compound  symmetry  theory  result
FePd8Pt2  C2/m  DFT-r2SCAN  mean atomic volume 14.8 Å^3/atom
NiPd14Cu  Amm2  DFT-r2SCAN  density of electronic states at εF 1.01 per eV per atom
Al11RuLa  C2/m  DFT-r2SCAN  average Bader charge of La 1.28 e; average Bader charge of Ru -4.52 e; average Bader charge of Al 0.29 e
SnMnKCl5  C2/c  r2SCAN+U+rVV10  Mn spin moment magnitude (with SOC) 4.33 μ_B
cesium hexachlorotungstate(V) (CsWCl6)  R-3  r2SCAN+U+rVV10  me* in the ab plane 17 m₀; electron effective mass along [001] 12 m₀
MoCaB4  P6/mmm  DFT-r2SCAN  real part of the relative permittivity at 633 nm 1.8; dielectric loss factor ε″ at 633 nm wavelength 13
C14H13N3O4S2  P-1  r2SCAN+rVV10 shifted to the HSE06 gap  calculated excess of the optical onset over the energy gap 0.12 eV; direct optical absorption onset E_onset at 10 μm⁻¹ 2.95 eV; direct absorption coefficient at 589 nm 0.00 per μm; limiting efficiency of a 0.5-micrometre-thick solar cell based on the direct absorption spectrum 4.6 %
AlInAg2Sr  Imm2  DFT-r2SCAN  elastic constant C11 89.0 GPa; elastic constant C12 24.9 GPa; elastic constant C13 51.5 GPa; elastic constant C22 88.1 GPa; elastic constant C23 51.1 GPa; elastic constant C33 76.1 GPa